{"formula": "bare Ru(0001)", "case": "reaction HfCp(NMe2)3 → C11H22HfN3* + H* (by C-H scission; HfCp(NMe2)3 = (cyclopentadienyl)tris(dimethylamido)hafnium) at a full inhibitor layer of acetylacetone (enol) (bound by Hacac → C5H7O2* + ½ H2; 2.5 per nm²), less one molecule per cell,, 1.57 nm² cell", "xc": "rev-vdW-DF2//r2SCAN+rVV10", "remark": "not checked against measurements", "transition-state energy (relative to the separated reactants) [eV]": -0.30, "activation barrier (from the adsorbed state) [eV]": 0.64, "shift of the transition-state energy by the inhibitor (inhibited less uninhibited surface, each at its best site) [eV]": 2.04, "reaction energy (from the separated reactants to the adsorbed products) [eV]": -0.79}
{"formula": "o-HfO₂", "sg": "Pca2₁", "case": "boron interstitial migration, path: the lowest for long-range travel along one line, charge -1", "xc": "hybrid DFT (HSE06)", "remark": "a rival form or path lies close; not checked against measurements", "lowest principal value of the saddle's elastic dipole less the ground state's orientation average (positive if it expands the crystal) [eV]": -2.8, "middle principal value of the saddle's elastic dipole less the ground state's orientation average (positive if it expands the crystal) [eV]": 4.2, "highest principal value of the saddle's elastic dipole less the ground state's orientation average (positive if it expands the crystal) [eV]": 16.9}
{"formula": "gaseous Si(OEt)2", "case": "name: diethoxosilicon", "xc": "ωB97M-V//ωB97X-D3(BJ)", "remark": "not checked against measurements; more diffuse functions might bind the anion more; the ion is at best metastable", "adiabatic electron affinity [eV]": -0.31, "anion vertical detachment energy [eV]": 0.00}
{"formula": "amorphous Al₂O₃ bearing 7.2 OH groups per square nanometer", "case": "surface O atom (bonded to 3 Al; accepting an H bond from O; 2.9 Å below the adsorbate-free surface's top heavy atom) beside intact adsorbed SiH2Cl2, areal coverage of 0.90 per square nanometer", "xc": "PBEsol ΔSCF on r2SCAN+rVV10 geometries", "remark": "its lab check passed, but had no case like this; one small patch, and a learned potential made the glass; the surface is metastable, as it has a lower form; a bond of the surface opens", "core-level O 1s binding energy (from the vacuum level of the adsorbate-free surface, calibrated to one measured line) [eV]": 536.12, "core-level O 1s binding-energy shift (relative to the substrate's own line) [eV]": 0.08}
{"formula": "gaseous WCl5(AsH3)", "case": "name: (arsine)pentachlorotungsten", "xc": "binary-encounter-Bethe (BEB) theory on Hartree-Fock orbitals with an ωB97M-V threshold", "remark": "not checked against measurements; its ionization threshold is unsure; Hartree-Fock's electronic state may differ from DFT's", "total electron-impact ionization cross section at 10 eV [Å²]": 0.120, "total electron-impact ionization cross section at 12 eV [Å²]": 0.383, "total electron-impact ionization cross section at 15 eV [Å²]": 2.64, "total electron-impact ionization cross section at 20 eV [Å²]": 8.51, "total electron-impact ionization cross section at 30 eV [Å²]": 16.4, "total electron-impact ionization cross section at 50 eV [Å²]": 22.6}
{"formula": "H_i in low-density a-InGaZnO₄ (ρ = 4.75 g/cm³)", "case": "realization no. 8 of the 168-atom cell", "xc": "HISS + transition-state theory with r2SCAN prefactors", "remark": "a learned potential made the glass; the activation energy is too high, to judge by measurements", "log10 of the defect's diffusivity in cm²/s (charge +1, at 100 °C)": -27.3, "log10 of the defect's diffusivity in cm²/s (charge +1, at 200 °C)": -21.9, "log10 of the defect's diffusivity in cm²/s (charge +1, at 300 °C)": -18.5, "log10 of the defect's diffusivity in cm²/s (charge +1, at 400 °C)": -16.0}
{"formula": "gas-phase oxidative addition IrCp(CO) + SiH2Cl2 → IrH(SiHCl2)Cp(CO)", "xc": "ωB97M-V//ωB97X-D3(BJ)", "remark": "this method missed its lab check on activation energies; strong spin-orbit coupling is left out", "activation enthalpy at 298 K (from separated reactants, triplet path) [kJ/mol]": -2.2}
{"formula": "GaN", "case": "substitutional calcium on the gallium site (Ca_Ga), defects of charge -1 at 1×10²⁰ cm⁻³, 300 K, single-mode relaxation time approximation, no scattering by free electrons or holes", "xc": "r2SCAN + T-matrix and Boltzmann transport", "remark": "this method missed its lab check on dopants that give free carriers; the defect's scattering is probably a little low", "phonon frequency (below which 50% of the heat is carried) [THz]": 2.5, "phonon mean free path (below which 50% of the heat is carried) [nm]": 320}
{"formula": "Y/Ta co-substituted Pca2₁ Hf₀.₅Zr₀.₅O₂ (Y on 6.25% of cation sites, Ta on 6.25% of cation sites)", "case": "(001)-oriented film, ε = 0% (biaxial), one Hf₁₄Zr₁₄Y₂Ta₂O₆₄ special quasirandom structure, monodomain, x1 along the long cell axis, x3 along P referenced to fluorite", "xc": "r2SCAN+rVV10", "remark": "not checked against measurements", "elastic constant C11 [GPa]": 380, "elastic constant C22 [GPa]": 397, "elastic constant C33 [GPa]": 383, "elastic constant C23 [GPa]": 129, "elastic constant C13 [GPa]": 114, "elastic constant C12 [GPa]": 149}
{"formula": "RuCp2 adsorbed on Si(100)-(2×1), with one Cl on each dimer atom", "case": "coverage 0.85 × 10¹⁴ cm⁻², molecular state", "xc": "RPBE-D3//r2SCAN+rVV10", "remark": "not checked against measurements", "adsorption energy (negative if bound) [eV]": -0.47}
{"formula": "anatase (TiO₂)", "case": "substitutional copper on the titanium site (Cu_Ti), charge -2, spin 1/2, about C2v symmetry, nucleus: Ti with 6 O at 1.85 to 2.01 Å, 3.72 Å from the atom with the most spin, mean of 2 alike", "xc": "r2SCAN on HSE06 geometries", "net spin on the atom (in its Voronoi cell) [electrons]": 0.011}
{"formula": "bare Si(001)-2×1 surface with one C atom buried just below the reaction site", "case": "reaction GeH4(g) → GeH3* + H* (dissociative adsorption) at the two atoms of one dimer (bare Si and bare Si), 2.36 nm² surface cell", "xc": "RPBE//r2SCAN+rVV10", "remark": "not checked against measurements", "adsorption energy before reaction (negative if bound) [eV]": 0.11, "reaction energy (from the separated reactants to the product) [eV]": -1.96}
{"formula": "α-cristobalite SiO2(101) with 4.9 single silanols per nm², after replacing 2.5 OH per nm² by F", "case": "1.63 nm² cell", "xc": "rev-vdW-DF2//r2SCAN+rVV10", "shift of the vacuum level from the unmodified surface (against the potential deep in the slab) [eV]": 0.39}
{"formula": "solid C2H4Cl6Si2 (SMILES Cl[Si](Cl)(Cl)CC[Si](Cl)(Cl)Cl)", "case": "molecular crystal, space group P21/c, 2 formula units per primitive cell", "xc": "PBE0-D4//rev-vdW-DF2", "remark": "the same calculation in rev-vdW-DF2 missed its lab check on differences between like compounds", "static sublimation energy (no vibrations) [kJ/mol]": 88.3, "sublimation enthalpy at 298 K [kJ/mol]": 83.9, "D4 dispersion part of the static sublimation energy [kJ/mol]": 101.7}
{"formula": "zinc-blende GaP", "sg": "F-43m", "case": "interstitial O, charge -2, no free-carrier scattering, 1e20 defects/cm³", "xc": "HSE06 (partly with r2SCAN force constants) + T-matrix and Boltzmann transport", "remark": "the same calculation in r2SCAN missed its lab check on dopants that give free carriers; the defect's scattering is probably a little low", "lattice thermal conductivity at 200 K [W/(m K)]": 59.4, "lattice thermal conductivity at 400 K [W/(m K)]": 33.0, "lattice thermal conductivity at 600 K [W/(m K)]": 23.8}
{"formula": "P42/nmc tetragonal HfO₂, Al on 6.25% of cation sites, compensating O vacancies on 1.56% of O sites", "case": "epitaxially strained to the (111) plane of the polar phase at 0% biaxial strain, in its own lowest-energy orientation, single Hf₃₀Al₂O₆₃ SQS", "xc": "r2SCAN+rVV10", "remark": "the tetragonal cell is distorted, and is tetragonal only on average", "mean Bader charge of Al [e]": 2.58, "mean Bader charge of Hf [e]": 2.73, "mean Bader charge of O [e]": -1.38}